DFT results

- θ-alumina, uniaxial strain ∥ [001]: +2.4%: DFT-PBEsol strain energy per atom 4.360 meV atom⁻¹, applied uniaxial stress (σ > 0 for tension) 6.245 GPa